Formula & Space group & Case & Theory & Calculated bandgap energy [eV] \\
\hline
trigonal BaMg2Bi2 & P-3m1 & +3% biaxial (0001) strain at constant perpendicular cell length & PBE0 & 1.4 \\
monoclinic ordered Sn0.5Ge2Si0.5N4 & Pm & - & HSE06@PBE & 3.3 \\